Simulation summary

zinc-blende CdTe (F-43m) by HSE06 with spin-orbit coupling where it matters, at 300 K → HSE06 hole DOS mass 0.79 m_e
Pb2GeTeSe2 (P3m1, trigonal) by HSE06 with spin-orbit coupling where it matters, at 300 K → HSE06 hole DOS mass 0.58 m_e